First-principles data

DFT-r2SCAN gives sodium trithiophosphate (space group No. 36) a root mean square displacement (RMSD) of O along the crystallographic a axis at 298 K of 0.125 Å, an rms vibrational amplitude of O in the b direction at 298 K of 0.139 Å, an rms displacement of O along c at 298 K of 0.105 Å, a root mean square displacement (RMSD) of S along the crystallographic a axis at 298 K of 0.130 Å, an rms vibrational amplitude of S in the b direction at 298 K of 0.129 Å and an rms displacement of S along c at 298 K of 0.142 Å.